DFT results

FeGa₂GeO₆ (C2/c) by r2SCAN+U -> mean Bader basin volume (Fe) 9.4 Å³, mean Bader basin volume (Ga) 8.6 Å³, mean Bader basin volume (Ge) 6.1 Å³, mean Bader basin volume (O) 12.4 Å³
Ba₃CeRu₂O₉ (P6₃/mmc) by DFT-r2SCAN -> energy of formation -2.52 eV per atom